Computed values

Within HSE06 ΔSCF on r²SCAN+rVV10 geometries, a surface Hf atom (bonded to 4 O, 2 F and H, and to B of the adsorbate; 1.0 Å below the adsorbate-free surface's top heavy atom) beside reacted B2H6 (rearranged) on fluorinated monoclinic HfO2(001), with 7.6 bridging F per nm² (coverage 0.95 per nm²) (remark: its lab check passed, but had no case like this; one of several forms of this termination; the surface is metastable, as it has a lower form; other products may be lower; less sure for a transition metal in a compound) is found to have a XPS chemical shift of Hf 4f7/2 from the substrate component of 0.54 eV.